First-principles data

Crystal; Symmetry; Case; experimental value; Functional; Result
ethenetetracarbonitrile (C6N4); P-43m; -; -; r2SCAN+D3(BJ); "density 3.311 g/cm³; mean distance to the nearest neighbour 1.424 Å; lattice constant a 5.046 Å; shortest distance from C to another atom 1.420 Å"
Mg6SnO8; Fm-3m; -1.5% biaxial strain in the (001) plane; -; HSE; "density 4.280 g/cm³; mean distance to the nearest neighbour 2.068 Å; shortest distance from Mg to its first shell of neighbours 2.100 Å; longest distance from Mg to its first shell of neighbours 2.159 Å; strain normal to the (001) plane 1.216 %"
double perovskite strontium aluminum niobate; -; +3% equibiaxial strain in (001); -; HSE; "density 5.327 g/cm³; mean distance to the nearest neighbour 2.102 Å; shortest distance from O to its first shell of neighbours 1.854 Å; longest distance from O to its first shell of neighbours 2.005 Å; strain normal to the (001) plane -2.017 %"
TiTa3Si2C6; P3m1; -; -; r²SCAN; "density 7.809 g/cm³; mean distance to the nearest neighbour 1.981 Å; lattice constant a 3.278 Å; lattice constant c 16.43 Å; mean distance from the Ta site to its 4 nearest neighbours 2.067 Å"
ordered AuAlSe0.5S1.5; C2; -; -; GGA-PBEsol; "density 6.209 g/cm³; mean distance to the nearest neighbour 2.312 Å; lattice constant b 5.734 Å; lattice constant c 5.663 Å; β of the conventional cell 118.0 °"
ordered Cs0.5Rb0.5InBr2; P1; -; -; r²SCAN; "density 3.933 g/cm³; mean distance to the nearest neighbour 3.089 Å; lattice constant a 8.717 Å; lattice constant b 9.422 Å; lattice constant c 12.75 Å"
Ti6Si2BC; C2/m; -; -; r²SCAN; "density 4.377 g/cm³; mean distance to the nearest neighbour 2.239 Å; lattice constant a 10.33 Å; lattice constant b 3.225 Å; lattice constant c 8.342 Å; β of the conventional cell 90.16 °"
anti-CdI2-type ditantalum carbide; -; -; density = 15.1 g/cm³ (298 K), a = 3.1, c = 4.93 Å (hexagonal); r²SCAN; "density 14.99 g/cm³; mean distance to the nearest neighbour 2.189 Å; lattice constant a 3.110 Å; lattice constant c 4.943 Å; mean distance from the Ta site to its 3 nearest neighbours 2.189 Å"
HfFe2Al; P4/mmm; P4/mmm order with 33% unlike pairs; -; GGA-PBEsol; "density 9.951 g/cm³; mean distance to the nearest neighbour 2.554 Å"
MgZnPbTiO6; R3; -; -; r²SCAN; "density 6.524 g/cm³; mean distance to the nearest neighbour 1.969 Å; lattice constant a 5.259 Å; lattice constant c 14.05 Å; mean distance from the Ti site to its 6 nearest neighbours 1.996 Å"
TiZrVTe6; Cm; -; -; r2SCAN+rVV10; "density 6.269 g/cm³; mean distance to the nearest neighbour 2.778 Å; lattice constant a 14.86 Å; lattice constant b 3.812 Å; lattice constant c 9.442 Å; β of the conventional cell 108.9 °"
HfTiVS6; P312; -; -; r2SCAN+D3(BJ); "density 4.420 g/cm³; mean distance to the nearest neighbour 2.412 Å; lattice constant a 5.960 Å; lattice constant c 5.735 Å; mean distance from the Ti site to its 6 nearest neighbours 2.423 Å"
T′-lanthanum copper oxide; I4/mmm; -; "a = 3.814, c = 13.15 Å (tetragonal, tetragonal approximation of orthorhombic structure); La2CuO4 (Cmce): density = 7.03 g/cm³ (single crystal, annealed in N2)"; GGA-PBEsol; "density 6.865 g/cm³; mean distance to the nearest neighbour 2.194 Å; lattice constant a 3.962 Å; lattice constant c 12.49 Å; mean distance from the La site to its 8 nearest neighbours 2.533 Å"
BiGa2AlN4; I-4; -; -; r²SCAN; "density 6.835 g/cm³; mean distance to the nearest neighbour 1.990 Å; lattice constant a 4.755 Å; lattice constant c 9.274 Å; mean distance from the Bi site to its 4 nearest neighbours 2.329 Å"
C2H4N2Te2; P2_1/c; -; -; HSE06+D3; "density 3.131 g/cm³; mean distance to the nearest neighbour 1.248 Å; lattice constant a 4.440 Å; lattice constant b 8.992 Å; lattice constant c 8.742 Å; β of the conventional cell 108.9 °"
Mg3SeTe2; I-4m2; -; -; GGA-PBEsol; "density 3.657 g/cm³; mean distance to the nearest neighbour 2.690 Å; lattice constant a 4.449 Å; lattice constant c 18.68 Å; mean distance from the Mg site to its 4 nearest neighbours 2.717 Å"
Ba2ZrSnS6; Pmn2_1; -; -; r²SCAN; "density 4.321 g/cm³; mean distance to the nearest neighbour 2.653 Å; lattice constant a 7.000 Å; lattice constant b 6.327 Å; lattice constant c 11.75 Å; mean distance from the Zr site to its 6 nearest neighbours 2.578 Å"
Ba2MgSeO6; Fm-3m; -2.4% equibiaxial strain in (001); -; r²SCAN; "density 6.379 g/cm³; mean distance to the nearest neighbour 2.034 Å; shortest distance from Mg to its first shell of neighbours 2.068 Å; longest distance from Mg to its first shell of neighbours 2.248 Å; strain normal to the (001) plane 2.590 %"
cubic titanium trialuminide; -; ε_[110] = -1%, uniaxial; unstrained TiAl3 (I4/mmm): density = 3.4 g/cm³; r²SCAN; "density 3.482 g/cm³; mean distance to the nearest neighbour 2.768 Å; shortest distance from Al to its first shell of neighbours 2.768 Å; longest distance from Al to its first shell of neighbours 2.800 Å; mean transverse strain 0.205 %"
RbCoO6Cl; P312; -; -; r²SCAN; "density 3.812 g/cm³; mean distance to the nearest neighbour 1.823 Å; lattice constant a 4.664 Å; lattice constant c 6.379 Å; mean distance from the Cl site to its 6 nearest neighbours 1.676 Å"
RbAuCl4; P21/c; -; RbAuCl4 (C2/c): density = 3.95 g/cm³; GGA-PBEsol; "density 3.917 g/cm³; mean distance to the nearest neighbour 2.459 Å; lattice constant a 9.042 Å; lattice constant b 6.514 Å; lattice constant c 12.24 Å; β of the conventional cell 93.72 °"
CsKNaSb; P-3m1; -; -; GGA-PBEsol; "density 3.264 g/cm³; mean distance to the nearest neighbour 3.492 Å; lattice constant a 5.653 Å; lattice constant c 11.64 Å; mean distance from the Sb site to its 3 nearest neighbours 3.266 Å"
TaPbC2; P3m1; -; -; r2SCAN+rVV10; "density 10.22 g/cm³; mean distance to the nearest neighbour 2.049 Å; lattice constant a 3.447 Å; lattice constant c 26.03 Å; mean distance from the Ta site to its first shell of neighbours 2.083 Å"
Pu2C3-type diyttrium tricarbide; -; ε_[110] = -1%, uniaxial; "Y2C3 (Pu2C3 type, I-43d): density = 5.09 g/cm³ (X-ray density; prepared at 70 kbar, 1300 C, X-ray diffraction)"; r²SCAN; "density 5.069 g/cm³; mean distance to the nearest neighbour 1.789 Å; longest distance from Y to its first shell of neighbours 3.060 Å; mean transverse strain 0.534 %"